Computed values

r²SCAN+rVV10 run on C₉H₉N (space group #14) finished: ⟨V_Bader⟩(C) = 11.5 Å3, ⟨V_Bader⟩(H) = 6.4 Å3, ⟨V_Bader⟩(N) = 14.5 Å3
DFT-r2SCAN run on La₅In₂ (space group #72) finished: ⟨V_Bader⟩(La) = 30.8 Å3, ⟨V_Bader⟩(In) = 41.0 Å3